Calculated properties

Compound & Symmetry & Functional & Remark & Formation energy [eV/atom] \\
\hline
Al2 C1 Te1 & I4̄2d & HSE & doubtful: it includes the strain energy of another functional's geometry & -0.27 \\
B2 Ga2 In3 P7 & R3m & HSE & - & -0.09 \\
Al3 As4 In4 Sb3 & R3m & GGA-PBEsol & - & -0.17 \\
Co2CdGe2 & P-3m1 & RPA@r2SCAN & - & 0.10 \\
layered LiRhO2 & R-3m & RPA@r2SCAN & - & -1.41 \\
Ge2 Ni1 Pd2 Ru1 & P4̄m2 & MS2 & doubtful: it includes the strain energy of another functional's geometry & -0.34 \\
Bi2 In4 P1 Sb1 & P4̄m2 & HSE & - & -0.12 \\
Al1 As1 Ga3 Sb3 & Cm & PET-OMAD-S (machine-learned potential) & - & -0.15 \\
Al3GaTeSe2S & Pm & r2SCAN+D3(BJ) & - & -0.74 \\
Al3 Ir1 & Pm3̄n & r²SCAN & - & -0.67 \\
Na1 O6 Sb1 Ti2 & C2/m & HSE & - & -2.42 \\
In5 Mg3 Pt4 & P4̄3m & PET-OMat-S (machine-learned potential) & - & -0.57 \\
AuInSn & Ima2 & r2SCAN+rVV10 & - & -0.08 \\
As1 B1 In3 P3 & R3m & SevenNet-0 (machine-learned potential) & - & 0.08 \\
Al1 Ge1 Te1 & R3̄m & DFT-LDA & - & -0.25 \\
Cu1 Ta2 V1 & P4₂/mmc & optB88-vdW & - & 0.16 \\
Fe1 Ta2 V2 W1 & P4mm & r2SCAN+rVV10 & doubtful & -0.04 \\
Sc3GaAl3Ge2 & P-62m & GGA-PBEsol & - & -0.61 \\
S3 Se1 Sn4 & Pmmm & MS-PBEl & - & -0.30 \\
SrBa2Br5Cl & Cm & AM05 & doubtful: it includes the strain energy of another functional's geometry & -2.28 \\
Ba2Au & Cmce & GGA-PBEsol & - & -0.47 \\
Co4 Ir1 Rh5 & Cmmm & PET-OMat-S (machine-learned potential) & not the ground state & 0.05 \\
C1 In1 Mo2 & P6̄m2 & PET-OMAD-S (machine-learned potential) & - & 0.02 \\
Ba3 Ca1 S4 & Cmmm & GGA-PBEsol & - & -2.13 \\
Al1 C1 Hf1 Nb1 & P6₃mc & r²SCAN & - & -0.72 \\
Cd1 Cs2 Na2 P2 & R3̄m & GGA-PBEsol & - & -0.28 \\
ScIrPtSn & I-4m2 & GGA-PBEsol & - & -0.80 \\
Al1 Ni1 Pt1 Ti1 & F4̄3m & GGA-PBEsol & - & -0.81 \\
Ba2 Ge1 Se4 & P2₁/m & r²SCAN & - & -1.60 \\
Lu4 S1 & R3̄m & optB88-vdW & doubtful: the cell isn't fully relaxed & -0.79 \\
CaRuSn & P4/nmm & PET-OMat-S (machine-learned potential) & - & -0.38 \\
La1 Sc4 & I4/mmm & r²SCAN & - & 0.08 \\